{"formula": "orthorhombic Mg3Ga", "sg": "Pmmn", "case": "neutral Ga vacancy, 32-atom supercell", "xc": "HSE03", "DOS near E_F (about ±0.4 eV) [states/eV per atom]": 0.344}
{"formula": "orthorhombic V2W2CN3", "sg": "Fmm2", "xc": "OFR2", "DOS near E_F (about ±0.4 eV) [states/eV per atom]": 0.306}